Relaxed structures from a DFT study of interstitial O near the interface of amorphous ZrO2 on amorphous Al2O3

They can include metastable forms and reference structures, such as a clean host or a free molecule. Learned potentials proposed many of the starting structures, and made any amorphous part.

A periodic cell (Al52O159Zr40, charge -2), relaxed in r2SCAN:
251
Lattice="11 0 0 0 11 0 0 0 23.5601" pbc="T T T"
Zr 10.668 6.596 0.122
Al 3.227 7.091 0.103
O 0.657 4.513 0.176
Zr 4.59 2.086 0.38
O 8.557 7.122 0.426
Zr 1.251 9.45 0.41
O 2.417 0.184 0.61
O 9.646 3.05 0.627
O 3.666 5.354 0.572
Zr 8.172 1.754 0.83
Zr 8.103 9.041 0.957
Zr 4.897 9.725 0.98
O 8.938 10.939 0.995
O 10.378 8.554 1.063
O 1.78 7.543 1.321
O 7.284 5.141 1.411
O 4.423 7.607 1.443
O 0.948 1.911 1.719
Zr 5.227 5.62 1.909
O 4.492 1.016 2.023
O 4.961 3.573 1.969
O 6.555 10.084 1.988
O 10.203 5.831 2.096
Zr 0.111 3.776 2.158
O 1.028 9.795 2.523
O 3.57 9.759 2.614
O 7.177 1.619 2.686
Zr 2.297 0.519 2.756
Zr 10.625 8.237 3.044
O 1.693 4.333 3.122
Zr 8.347 5.41 3.133
O 8.616 9.033 3.107
Zr 2.966 7.925 3.179
O 6.724 6.735 3.338
O 3.945 6.12 3.452
Zr 5.299 2.323 3.551
O 9.558 3.685 3.561
Zr 7.456 10.755 3.742
O 1.155 7.114 3.973
O 7.004 3.983 4.135
O 9.208 0.796 4.19
O 3.454 1.53 4.16
O 9.397 6.963 4.365
O 1.136 0.734 4.511
O 6.032 9.48 4.507
O 4.513 3.836 4.712
Zr 2.786 4.899 4.663
Zr 8.42 2.583 4.943
Zr 7.484 7.884 4.878
O 10.877 9.057 4.977
O 6.59 1.394 5.148
O 3.392 8.377 5.153
Zr 10.496 10.933 5.526
O 8.387 9.773 5.617
O 1.864 3.338 5.689
O 7.477 6.028 5.813
Zr 0.109 7.135 5.823
Zr 2.459 1.38 6.016
Zr 5.904 4.685 6.014
O 1.693 5.851 6.144
Zr 4.775 9.36 6.176
O 4.258 0.344 6.304
O 10.09 2.042 6.298
O 10.221 5.372 6.439
O 4.213 5.841 6.495
O 7.757 3.522 6.649
O 6.508 8.279 6.679
O 1.394 10.867 6.845
O 4.902 3.159 7.21
Zr 0.714 4.102 7.212
O 1.062 8.017 7.42
Zr 5.809 1.325 7.501
O 9.976 10.45 7.544
Zr 8.465 5.345 7.59
Zr 7.878 9.569 7.62
O 7.826 0.783 7.69
Zr 2.899 6.839 7.705
O 9.008 7.56 7.838
O 1.534 2.337 7.966
O 3.743 8.687 8.002
O 5.867 10.287 8.016
O 6.426 5.199 8.059
Zr 9.572 1.611 8.266
O 9.983 3.76 8.439
Zr 0.745 9.82 8.439
O 1.557 5.401 8.544
O 3.914 0.945 8.838
Zr 5.078 4.107 9.065
O 6.134 2.317 9.32
O 4.098 6.001 9.442
O 10.996 0.711 9.546
O 8.599 5.618 9.616
O 8.46 9.506 9.629
Zr 4.296 10.032 9.558
Zr 2.225 1.732 9.793
O 3.189 3.611 9.822
Zr 9.417 7.519 9.947
O 2.171 10.383 9.859
O 8.948 2.183 10.129
O 0.072 8.69 10.052
O 5.81 8.49 10.174
O 2.297 7.391 10.271
Zr 2.116 5.327 10.508
Zr 9.61 4.081 10.618
O 0.791 3.729 10.652
O 5.734 10.94 10.765
O 5.591 4.013 11.125
O 10.646 6.091 11.097
Zr 4.489 7.254 11.066
Zr 7.249 9.671 11.226
Zr 5.655 1.87 11.3
Zr 10.118 0.871 11.483
O 3.708 1.577 11.477
O 3.674 9.083 11.48
O 8.407 7.879 11.624
Zr 1.547 8.958 11.567
O 1.262 1.442 11.767
O 8.093 0.47 11.965
O 8.239 4.456 12.147
O 3.254 5.92 12.22
O 6.164 6.581 12.211
O 10.159 2.748 12.287
Al 6.528 4.854 12.288
O 10.887 10.103 12.29
Al 0.863 3.177 12.369
Al 2.72 1.234 12.928
Al 10.777 6.294 12.865
O 1.135 7.467 13.028
Al 7.536 7.367 13.147
O 6.356 2.098 13.159
O 0.678 4.795 13.209
O 6.972 9.124 13.202
O 2.066 10.466 13.364
O 2.2 2.908 13.539
Al 8.024 1.369 13.595
O 9.114 6.331 13.682
O 9.77 0.759 13.848
Al 2.752 6.603 13.817
O 4.163 0.658 13.926
O 6.651 4.732 14.046
Al 0.269 10.679 14.043
Al 8.419 4.584 14.135
O 3.507 8.205 14.176
Al 3.498 10.005 14.423
O 8.623 2.854 14.486
Al 5.529 1.429 14.741
O 4.382 5.949 14.697
O 7.055 0.433 14.805
Al 1.514 4.072 14.838
O 6.766 7.361 14.939
Al 6.855 9.676 14.876
O 0.816 1.192 15.069
Al 10.189 2.125 15.094
O 1.948 5.813 15.248
Al 4.889 7.603 15.23
Al 5.444 4.734 15.306
O 5.157 9.509 15.419
O 10.782 9.648 15.387
O 5.181 3.007 15.521
O 10.808 3.84 15.483
O 8.219 9.171 15.869
O 8.409 5.247 15.975
O 2.907 10.655 15.963
O 2.358 3.145 16.149
Al 8.19 7.322 16.13
Al 2.162 1.279 16.211
O 9.974 7.099 16.374
O 9.569 1.214 16.494
Al 10.211 5.204 16.592
Al 9.282 10.42 16.571
O 5.177 0.867 16.742
Al 0.045 8.477 16.677
O 4.373 7.474 16.917
Al 2.208 6.243 16.99
O 5.875 4.965 17.079
Al 4.343 10.313 17.09
Al 5.454 2.508 17.232
O 1.626 7.937 17.313
O 7.198 2.855 17.506
Al 7.642 4.677 17.529
O 0.671 5.535 17.518
Al 8.433 1.636 17.746
O 7.38 7.215 17.729
O 10.332 9.704 17.821
O 2.511 1.5 17.905
Al 2.559 3.345 17.927
O 7.991 10.946 17.881
O 3.193 5.186 18.022
O 9.534 4.381 18.085
Al 5.66 7.742 18.065
O 5.62 9.508 18.166
O 3.043 10.089 18.42
O 4.398 3.152 18.519
Al 4.889 5.027 18.627
Al 2.14 8.682 18.847
O 1.157 3.546 19.011
Al 6.997 10.136 19.086
Al 0.139 5.031 19.181
O 9.072 2.078 19.283
O 7.593 5.125 19.283
O 5.359 6.636 19.388
Al 10.65 10.392 19.446
Al 2.583 0.533 19.462
Al 7.984 6.942 19.566
O 0.771 0.699 19.686
O 9.722 6.74 19.684
Al 8.797 3.831 19.773
O 0.664 8.987 19.807
O 7.645 8.719 19.882
O 1.11 6.213 20.131
O 3.001 7.9 20.14
O 6.667 0.497 20.246
O 2.647 2.07 20.415
Al 0.861 2.409 20.361
O 5.231 4.45 20.406
Al 3.888 3.237 20.615
Al 10.992 7.532 20.565
O 9.424 10.838 20.585
Al 8.246 1.309 20.693
O 10.362 3.993 20.654
O 3.54 10.705 20.832
O 7.734 3.082 20.993
Al 2.63 6.309 21.047
Al 5.634 6.06 21.186
O 5.544 9.402 21.22
Al 3.86 8.901 21.343
Al 5.191 0.249 21.351
O 2.891 4.52 21.366
O 7.254 6.866 21.404
O 4.981 2.21 21.592
Al 7.075 8.646 21.722
Al 6.321 3.413 21.888
O 4.255 6.917 21.931
O 0.471 2.365 22.144
O 10.972 8.003 22.247
O 8.586 1.222 22.421
Al 9.56 10.751 22.425
O 8.469 9.401 22.495
Al 10.358 3.724 22.585
O 6.239 5.033 22.611
O 9.372 5.216 22.711
O 1.878 6.348 22.674
O 3.132 8.88 23.03
O 0.227 10.924 22.991
O 5.167 0.213 23.146
Al 2.395 4.548 23.13
Al 7.753 5.766 23.238
O 2.75 2.77 23.444
Al 1.305 1.479 23.509
O 6.537 2.616 23.517
O 6.34 8.578 23.501

A periodic cell (Al52O159Zr40, charge -2), relaxed in r2SCAN:
251
Lattice="11 0 0 0 11 0 0 0 23.5601" pbc="T T T"
Zr 0.001 6.442 0.148
Al 3.308 7.135 0.109
Zr 1.113 9.425 0.297
Zr 4.665 2.207 0.406
O 0.809 4.529 0.377
O 7.26 7.346 0.394
Zr 8.077 1.741 0.518
O 3.778 5.407 0.57
O 2.355 0.097 0.661
O 9.568 3.134 0.702
O 8.982 10.958 0.718
Zr 8.131 9.026 0.908
O 10.157 8.277 0.986
Zr 4.514 9.986 1.103
O 1.736 7.542 1.331
O 4.429 7.762 1.453
O 7.398 5.061 1.554
O 0.886 1.898 1.674
O 6.453 9.956 1.694
Zr 5.342 5.728 1.9
O 4.417 1.018 2.045
O 4.991 3.653 2.06
O 10.149 5.872 2.113
Zr 0.029 3.74 2.162
O 7.073 1.514 2.437
O 0.755 9.815 2.363
Zr 2.105 0.553 2.778
O 3.36 9.821 2.797
Zr 10.591 8.157 2.978
O 8.578 9.086 3.022
O 1.641 4.282 3.147
Zr 2.958 7.879 3.229
Zr 8.344 5.368 3.312
O 3.95 6.105 3.415
O 6.679 6.719 3.373
Zr 5.251 2.321 3.555
Zr 7.37 10.785 3.562
O 9.562 3.691 3.696
O 1.161 7.101 3.945
O 9.117 0.752 4.142
O 3.325 1.572 4.135
O 6.973 3.908 4.175
O 9.379 7.013 4.374
O 5.998 9.51 4.426
O 1.007 0.738 4.499
Zr 2.763 4.856 4.623
O 4.478 3.799 4.764
Zr 7.454 7.923 4.862
O 10.89 9.038 4.922
O 6.575 1.348 5.002
Zr 8.399 2.527 4.983
O 3.389 8.308 5.203
Zr 10.393 10.87 5.512
O 8.385 9.728 5.62
O 1.811 3.341 5.703
O 7.514 5.993 5.743
Zr 0.123 7.154 5.811
Zr 2.386 1.379 5.994
Zr 5.895 4.678 6.016
O 1.708 5.861 6.113
Zr 4.756 9.4 6.149
O 4.218 0.382 6.289
O 10.035 1.963 6.292
O 10.234 5.399 6.452
O 4.234 5.844 6.501
O 6.459 8.274 6.626
O 7.749 3.501 6.68
O 1.348 10.843 6.809
O 4.916 3.18 7.241
Zr 0.725 4.129 7.235
O 1.043 8.024 7.411
Zr 5.753 1.331 7.58
Zr 8.469 5.332 7.58
Zr 7.85 9.554 7.617
O 9.936 10.43 7.552
O 7.778 0.78 7.685
Zr 2.921 6.859 7.655
O 8.949 7.561 7.845
O 1.531 2.328 7.967
O 6.432 5.235 8.041
O 3.72 8.718 7.979
O 5.834 10.267 7.986
Zr 9.539 1.595 8.269
O 9.988 3.745 8.42
Zr 0.733 9.833 8.437
O 1.58 5.436 8.529
O 3.933 0.955 8.852
Zr 5.09 4.152 9.081
O 6.134 2.346 9.346
O 4.101 6.036 9.447
O 10.973 0.708 9.544
O 8.61 5.608 9.605
O 8.445 9.515 9.617
Zr 4.283 10.027 9.56
Zr 2.221 1.756 9.803
O 3.198 3.628 9.805
O 2.163 10.406 9.846
Zr 9.41 7.525 9.936
O 0.062 8.697 10.046
O 8.94 2.193 10.133
O 5.795 8.502 10.169
O 2.292 7.413 10.298
Zr 2.114 5.349 10.502
O 0.805 3.73 10.642
Zr 9.613 4.083 10.618
O 5.741 10.965 10.737
O 5.586 4.026 11.139
O 10.65 6.094 11.088
Zr 4.479 7.272 11.086
Zr 7.243 9.69 11.218
Zr 5.637 1.885 11.319
Zr 10.119 0.878 11.491
O 3.693 1.592 11.483
O 3.673 9.114 11.473
O 8.402 7.887 11.606
Zr 1.542 8.97 11.572
O 1.26 1.453 11.773
O 8.102 0.473 11.972
O 8.246 4.471 12.146
O 3.243 5.911 12.207
O 6.164 6.586 12.205
O 10.169 2.761 12.29
Al 6.532 4.862 12.298
O 10.882 10.109 12.293
Al 0.874 3.196 12.373
Al 2.711 1.242 12.944
Al 10.777 6.305 12.859
O 1.129 7.476 13.028
Al 7.537 7.381 13.129
O 6.357 2.098 13.165
O 0.693 4.816 13.203
O 6.962 9.132 13.179
O 2.068 10.457 13.348
O 2.215 2.93 13.541
Al 8.026 1.37 13.606
O 9.114 6.356 13.676
Al 2.736 6.587 13.81
O 4.161 0.653 13.916
O 9.777 0.756 13.863
Al 0.285 10.679 14.049
Al 8.431 4.588 14.134
O 6.66 4.724 14.051
O 3.509 8.192 14.124
Al 3.503 9.994 14.403
O 8.639 2.857 14.481
O 4.382 5.926 14.638
O 7.053 0.422 14.795
Al 5.523 1.41 14.754
Al 1.534 4.072 14.858
O 6.771 7.368 14.907
Al 6.866 9.662 14.866
O 0.857 1.202 15.035
Al 10.218 2.14 15.083
Al 4.888 7.583 15.171
Al 5.425 4.712 15.288
O 1.959 5.814 15.271
O 5.151 9.493 15.377
O 10.828 9.659 15.418
O 5.163 2.989 15.525
O 10.828 3.854 15.469
O 8.28 9.159 15.797
O 8.445 5.258 15.946
O 2.893 10.637 15.948
Al 8.233 7.315 16.07
Al 2.16 1.268 16.24
O 2.344 3.135 16.187
O 10.01 7.097 16.401
O 9.671 1.252 16.51
Al 9.336 10.442 16.522
Al 10.247 5.195 16.617
O 5.159 0.846 16.718
Al 0.059 8.492 16.737
O 4.333 7.429 16.845
O 5.873 4.971 17.041
Al 2.228 6.239 17.022
Al 4.315 10.293 17.062
Al 5.463 2.476 17.239
O 7.213 2.844 17.433
O 1.626 7.92 17.378
Al 7.643 4.643 17.454
O 0.701 5.49 17.57
O 7.373 7.219 17.643
Al 8.479 1.658 17.726
O 7.978 10.985 17.67
O 10.342 9.754 17.846
O 2.535 1.482 17.94
Al 2.564 3.337 17.97
O 3.204 5.163 18.048
Al 5.642 7.709 17.97
O 9.548 4.329 18.058
O 5.598 9.465 18.068
O 3.05 10.058 18.416
O 4.44 3.153 18.54
Al 4.918 5.026 18.618
Al 2.144 8.678 18.911
Al 6.975 10.227 18.855
O 1.184 3.523 19.127
O 7.591 5.133 19.173
O 9.021 2.046 19.305
Al 0.136 5.009 19.252
O 5.31 6.668 19.326
Al 8.032 6.945 19.401
Al 2.748 0.476 19.511
Al 10.649 10.415 19.508
O 9.766 6.787 19.643
O 7.713 8.841 19.638
Al 8.749 3.808 19.726
O 0.885 0.626 19.799
O 0.651 8.984 19.837
O 6.577 0.532 19.958
O 1.139 6.2 20.192
O 3.027 7.948 20.223
O 2.791 2.011 20.439
Al 1.038 2.318 20.42
O 5.265 4.52 20.412
Al 3.967 3.246 20.629
Al 0.021 7.527 20.602
O 9.364 10.835 20.611
O 10.216 4.112 20.694
Al 8.13 1.33 20.785
O 3.873 10.657 20.779
O 7.638 3.124 20.93
Al 5.711 6.163 21.137
Al 2.692 6.314 21.062
O 7.304 6.962 21.104
O 2.964 4.518 21.407
Al 7.368 8.703 21.374
Al 4.013 8.933 21.404
Al 5.566 0.272 21.529
O 5.032 2.315 21.693
O 5.761 9.334 21.696
Al 6.304 3.564 21.866
O 4.322 6.972 21.951
O 9.309 1.799 22.233
O 0.708 2.551 22.16
O 7.271 0.638 22.302
O 0.157 7.982 22.307
Al 9.481 10.886 22.432
Al 10.123 3.447 22.462
O 8.605 9.24 22.468
O 6.346 5.183 22.563
O 1.962 6.314 22.715
O 9.41 5.387 22.911
O 0.248 10.963 22.89
O 3.132 8.919 23.065
O 4.872 0.314 23.227
Al 2.472 4.52 23.18
Al 1.352 1.486 23.495
O 2.813 2.768 23.548
Al 7.754 5.743 23.465
O 6.532 2.912 23.555

A periodic cell (Al52O159Zr40, charge -1, net moment 1 μB), relaxed in r2SCAN:
251
Lattice="11 0 0 0 11 0 0 0 23.5601" pbc="T T T"
O 0.729 4.507 0.121
Zr 0.01 6.54 0.209
Zr 1.22 9.483 0.293
Zr 4.609 2.148 0.398
O 2.381 0.169 0.46
O 9.633 3.049 0.541
O 3.876 5.34 0.494
Zr 8.127 1.754 0.826
O 6.972 7.005 0.768
O 9.762 8.04 1.044
Zr 7.862 8.957 0.994
Zr 4.622 9.88 0.988
O 8.598 10.88 1.312
O 1.321 7.645 1.449
O 4.317 7.667 1.467
O 0.904 1.902 1.625
O 7.473 4.827 1.599
Zr 5.402 5.685 1.934
O 4.372 0.969 1.968
O 5.003 3.569 2.012
O 6.285 9.903 2.012
O 10.2 5.673 2.096
Zr 0.035 3.745 2.175
O 0.587 9.963 2.224
O 3.191 9.743 2.533
O 7.017 1.575 2.614
Zr 2.106 0.553 2.712
Zr 10.602 8.213 2.911
O 1.684 4.285 3.04
O 8.463 8.957 3.12
Zr 2.958 7.845 3.234
Zr 8.387 5.305 3.364
O 3.945 6.061 3.396
O 6.678 6.601 3.429
Zr 5.239 2.285 3.573
Zr 7.442 10.738 3.587
O 9.577 3.576 3.655
O 1.167 7.08 3.931
O 3.341 1.528 4.091
O 9.142 0.742 4.198
O 7.009 3.89 4.23
O 9.434 6.962 4.324
O 1.042 0.694 4.458
O 6.049 9.505 4.526
Zr 2.767 4.829 4.603
O 4.493 3.798 4.737
Zr 7.491 7.894 4.879
O 10.921 9.037 4.86
O 6.553 1.368 5.147
Zr 8.389 2.489 5.051
O 3.426 8.368 5.111
Zr 10.432 10.844 5.531
O 1.789 3.312 5.628
O 8.452 9.676 5.652
O 7.588 5.964 5.75
Zr 0.136 7.133 5.764
Zr 2.392 1.353 5.968
Zr 5.912 4.702 6.009
O 1.723 5.835 6.092
Zr 4.798 9.384 6.169
O 4.218 0.368 6.282
O 10.092 1.974 6.308
O 10.249 5.383 6.435
O 4.239 5.864 6.462
O 7.779 3.48 6.734
O 6.5 8.239 6.666
O 1.354 10.83 6.791
O 4.933 3.195 7.206
Zr 0.735 4.101 7.206
O 1.066 8.011 7.375
Zr 5.803 1.336 7.478
Zr 8.501 5.32 7.598
Zr 7.88 9.528 7.636
O 9.971 10.411 7.571
O 7.821 0.759 7.655
Zr 2.916 6.838 7.663
O 1.602 2.326 7.925
O 8.978 7.543 7.878
O 6.442 5.259 8.015
O 3.732 8.698 7.969
O 5.857 10.279 7.969
Zr 9.557 1.593 8.269
O 10.024 3.748 8.431
Zr 0.764 9.804 8.433
O 1.588 5.409 8.516
O 3.97 0.954 8.855
Zr 5.111 4.157 9.044
O 6.172 2.352 9.28
O 4.113 6.029 9.427
O 0.018 0.724 9.525
Zr 4.314 10.024 9.543
O 8.607 5.595 9.625
O 8.466 9.509 9.639
Zr 2.259 1.744 9.777
O 3.224 3.622 9.793
O 2.193 10.392 9.835
Zr 9.42 7.512 9.963
O 0.08 8.693 10.046
O 8.951 2.185 10.127
O 5.819 8.494 10.162
O 2.304 7.4 10.277
Zr 2.144 5.336 10.488
Zr 9.626 4.078 10.629
O 0.82 3.745 10.655
O 5.765 10.95 10.74
O 5.622 4.046 11.092
O 10.648 6.096 11.107
Zr 4.506 7.261 11.073
Zr 5.66 1.89 11.212
Zr 7.266 9.678 11.239
Zr 10.158 0.862 11.464
O 3.723 1.602 11.468
O 3.69 9.095 11.471
O 8.408 7.886 11.638
Zr 1.566 8.957 11.568
O 1.287 1.45 11.754
O 8.145 0.447 11.969
O 8.266 4.472 12.163
O 3.256 5.921 12.213
O 6.172 6.584 12.225
O 10.178 2.736 12.278
Al 6.549 4.855 12.29
O 10.921 10.113 12.294
Al 0.881 3.184 12.371
Al 2.736 1.245 12.919
Al 10.78 6.3 12.876
O 1.145 7.471 13.03
O 6.422 2.152 13.059
O 0.667 4.793 13.23
Al 7.538 7.381 13.163
O 6.966 9.137 13.219
O 2.096 10.487 13.379
O 2.217 2.919 13.542
Al 8.081 1.39 13.567
O 9.116 6.351 13.701
Al 2.758 6.611 13.815
O 4.205 0.681 13.899
O 9.792 0.765 13.868
O 6.65 4.709 14.053
Al 0.295 10.697 14.05
Al 8.426 4.6 14.154
O 3.529 8.215 14.162
Al 3.536 10.027 14.435
O 8.65 2.868 14.483
Al 5.585 1.535 14.551
O 4.382 5.93 14.684
O 7.036 0.494 14.777
Al 1.517 4.093 14.844
O 6.768 7.346 14.945
Al 6.848 9.732 14.88
O 0.837 1.216 15.072
Al 10.211 2.143 15.109
Al 4.899 7.594 15.211
Al 5.436 4.71 15.308
O 1.944 5.84 15.258
O 5.164 9.523 15.432
O 10.794 9.664 15.387
O 5.211 2.953 15.545
O 10.826 3.856 15.522
O 8.213 9.199 15.864
O 8.418 5.25 15.989
O 2.956 10.714 15.968
Al 8.196 7.335 16.118
Al 2.177 1.318 16.213
O 2.376 3.186 16.16
O 9.975 7.115 16.382
O 9.597 1.243 16.515
Al 10.224 5.22 16.623
Al 9.292 10.446 16.565
Al 0.049 8.489 16.67
O 4.343 7.442 16.888
Al 2.218 6.273 16.995
O 5.2 0.832 17.068
O 5.859 4.953 17.077
Al 4.347 10.316 17.131
Al 5.471 2.487 17.286
O 1.626 7.964 17.326
Al 7.638 4.713 17.549
O 7.215 2.887 17.561
O 0.674 5.581 17.57
O 7.385 7.194 17.723
Al 8.463 1.673 17.771
O 10.341 9.714 17.813
O 2.425 1.543 17.92
O 8.006 10.984 17.862
Al 2.496 3.385 17.951
Al 5.644 7.693 18.03
O 9.536 4.422 18.12
O 3.158 5.202 18.056
O 5.607 9.442 18.166
O 3.024 10.103 18.432
O 4.359 3.176 18.544
Al 4.862 5.016 18.609
Al 2.124 8.7 18.86
Al 6.96 10.187 19.024
O 1.099 3.595 19.083
Al 0.102 5.119 19.247
O 9.124 2.096 19.321
O 7.599 5.154 19.311
O 5.308 6.605 19.35
Al 2.588 0.555 19.446
Al 10.65 10.399 19.419
Al 8.034 6.999 19.535
O 0.778 0.685 19.715
O 9.774 6.817 19.702
Al 8.791 3.859 19.794
O 7.721 8.818 19.811
O 0.664 9.015 19.843
O 6.676 0.553 20.208
O 3.002 7.935 20.16
O 1.11 6.244 20.258
O 2.655 2.087 20.416
Al 0.887 2.379 20.355
O 5.3 4.418 20.404
Al 3.911 3.25 20.576
O 9.416 10.818 20.565
Al 8.258 1.306 20.715
O 10.259 4.205 20.744
Al 0.016 7.587 20.651
O 3.54 10.753 20.834
Al 2.688 6.332 21.044
O 7.817 3.055 21.067
Al 5.755 6.034 21.116
O 5.567 9.483 21.115
O 7.257 6.95 21.245
Al 5.205 0.324 21.333
Al 3.884 8.99 21.288
O 2.942 4.554 21.361
O 4.986 2.224 21.577
Al 7.086 8.68 21.572
Al 6.338 3.412 21.841
O 4.368 6.904 21.852
O 0.413 2.403 22.091
Al 9.511 10.626 22.327
O 0.126 8.089 22.358
O 8.458 1.023 22.48
Al 10.331 3.836 22.573
O 6.377 5.016 22.557
O 8.46 9.258 22.559
O 2.041 6.402 22.78
O 9.385 5.456 22.94
O 3.187 8.862 23.005
O 0.091 10.932 23.013
O 5.159 0.26 23.135
Al 2.504 4.552 23.14
O 6.132 8.703 23.293
Al 1.277 1.519 23.437
O 2.76 2.776 23.421
O 6.541 2.639 23.493
Al 7.726 5.592 23.529
Al 3.594 7.067 23.488
